Calculated properties

Calculations on CsCr3OS3 (Cmmm, orthorhombic) with r²SCAN yield a largest local moment of 2.64 μ_B, a saturation magnetic polarisation Js of 0.00 T, an abs(P(EF)) of 0.0 % and an energetic preference for ferromagnetism over the lowest-lying alternative ordering of -258 meV per magnetic atom.

Calculations on YH2BO4 (Fdd2, orthorhombic) with HSE yield a V/N of 8.3 Å^3/atom.